Simulation summary

According to PET-OMAD-S (machine-learned potential), orthorhombic SnSSe (space group No. 24) has a formation energy of -0.29 eV atom⁻¹.
At the RPA@r²SCAN level, orthorhombic CuTiB (space group No. 63) shows a formation energy of -0.59 eV atom⁻¹.
According to DFT (LDA), Fe3Co3PdNi5 (space group Pmm2) (remark: doubtful: it includes the strain energy of another functional's geometry) has a formation energy of 0.01 eV atom⁻¹.
According to optB88-vdW, WHfS2Se2 (space group P3m1) (remark: doubtful: it includes the strain energy of another functional's geometry) has a formation energy of -1.05 eV atom⁻¹.
According to DFT-PBEsol, ilmenite-type TiNiO3 has a formation energy of -2.14 eV atom⁻¹. As measured, it has a formation enthalpy of -1202.4 kJ/mol (298 K).
At the PET-OMat-S (machine-learned potential) level, tetragonal Pb6ScCa (space group No. 123) shows a formation energy of -0.23 eV atom⁻¹.
According to DFT-HSE06, Cs2MoI6 (space group P-3m1) (remark: doubtful: it includes the strain energy of another functional's geometry) has a formation energy of -0.99 eV atom⁻¹.
According to rVV10, monoclinic Sn2SSe3 (space group No. 8) (Cm order with 46% unlike pairs) has a formation energy of -0.24 eV atom⁻¹.
At the DFT-r2SCAN level, orthorhombic PdCoRhV (space group No. 47) (remark: doubtful: it includes the strain energy of another functional's geometry) shows a formation energy of -0.21 eV atom⁻¹.
At the BEEF-vdW level, Au2In2Sb (space group P3m1) shows a formation energy of -0.02 eV atom⁻¹.
According to PET-OMAD-S (machine-learned potential), tetragonal Al5NbTa2 (space group No. 139) has a formation energy of -0.28 eV atom⁻¹.
According to SevenNet-l3i5 (machine-learned potential), tetragonal Ta8BP3 (space group No. 89) has a formation energy of -0.66 eV atom⁻¹.